DFT results

Si$_{4}$GeC$_{3}$ (P$\bar{4}$3m), $\mathrm{P_{Si}}$ defect, P doping level: 25%; GGA-PBE; density of states within about 0.4 eV of the Fermi level 0.145 states/eV per atom